DFT results

Cs4AgAu3O4 [Fmm2] by r2SCAN meta-GGA => lattice constant a 6.204 Å, lattice constant b 14.60 Å, lattice constant c 14.32 Å
Nb2CP [P63/mmc], S substituting for P, 1 in 8 by r2SCAN meta-GGA => lattice constant a 3.308 Å, lattice constant c 11.53 Å, mean distance from the doped site to its 6 nearest neighbours 2.606 Å, change in volume per atom 0.082 %